{"formula": "interstitial O in amorphous In-Ga-Zn oxide (In:Ga:Zn = 2:1:2)", "case": "at a site where it rests at charge 0 as a peroxide ion, with O bonded to Zn at 2.00 Å, In at 2.14 Å, and O bonded to Zn at 1.93 Å, In at 2.27 Å", "xc": "DD-PBE0", "remark": "a learned potential made the glass; not checked against measurements, and a related check on crystals missed; a single hole may be bound too weakly; one site in one model", "(0/-1) CTL below the CBM [eV]": 0.28, "(-1/-2) CTL below the CBM [eV]": 1.15, "(0/-1) CTL above the VBM [eV]": 2.87, "(-1/-2) CTL above the VBM [eV]": 2.00}